When amorphous Si47Te27Se26 is calculated with r2SCAN (remark: a learned potential made the glass), the static dielectric constant is 9.05. When non-crystalline Si-H (9 at.% H, balance Si, density 2.226 g/cm³) is calculated with r2SCAN (remark: a learned potential made the glass), the static dielectric constant is 14.7. We ran r2SCAN on amorphous Ge39As24Se37 (remark: a learned potential made the glass) and found that its static dielectric constant is 19.8. We ran r2SCAN on amorphous Hf70Y22Sr8 oxide (remark: a learned potential made the glass) and found that its static dielectric constant is 19.6. When amorphous Hf51Al49 oxynitride with 14% N is calculated with r2SCAN (remark: a learned potential made the glass), the static dielectric constant is 14.7. When non-crystalline Zr0.48Ta0.29Al0.18Si0.05O2.055 is calculated with r2SCAN (remark: a learned potential made the glass), the static dielectric constant is 17.5. When non-crystalline Al0.38Hf0.33Si0.29O1.81 is calculated with r2SCAN (remark: a learned potential made the glass), the static dielectric constant is 9.83. We ran r2SCAN on non-crystalline La0.56Al0.44O1.5 (remark: a learned potential made the glass) and found that its static dielectric constant is 18.4. We ran r2SCAN on non-crystalline Al0.38Zn0.34Sn0.28O1.47 (remark: a learned potential made the glass) and found that its static dielectric constant is 11.9. We ran r2SCAN on non-crystalline Zr0.34La0.32Hf0.23Al0.11O1.785 (remark: a learned potential made the glass) and found that its static dielectric constant is 20.8. We ran r2SCAN on amorphous Hf31Nb25W23Zr21 oxide (remark: a learned potential made the glass) and found that its static dielectric constant is 15.9. When non-crystalline La0.54Hf0.28Al0.18O1.64 is calculated with r2SCAN (remark: a learned potential made the glass), the static dielectric constant is 20.9.